LDA gives Pb3SnS4 (Cmmm) a bulk elastic modulus of 65 GPa. GGA-PBEsol predicts that TlPbBr3 (Pm-3m) has a bulk elastic modulus of 23 GPa. GGA-PBEsol predicts that zinc-blende GeC (F-43m) has a bulk elastic modulus of 185 GPa. LDA predicts that ZrTiS2Se2 (P3m1) has a bulk elastic modulus of 46 GPa.